Ge$_{2}$RhZr$_{2}$ (space group C2/m) by r2SCAN meta-GGA → cell volume per atom 18 Å^3/atom